We ran r2SCAN meta-GGA on Al2GaP3 (I-4m2, No. 119) and found that its volume per atom is 20 Å³/atom.

When AlCu4Mg3 (P4/mmm, No. 123) (using the Mg3Rh4Al cell parameters) is calculated with r2SCAN meta-GGA, the D(E) averaged from about 0.2 eV below to about 0.2 eV above E_F is 0.248 states/eV per atom.

When ordered Cs0.8K0.2F (I4, No. 79) is calculated with DFT-LDA (remark: doubtful: it includes the strain energy of another functional's geometry), the E_f is -2.9 eV atom⁻¹.

We ran r²SCAN+rVV10 on Al3Ga2P3As2 (R3m, No. 160) and found that its volume per atom is 21 Å³/atom.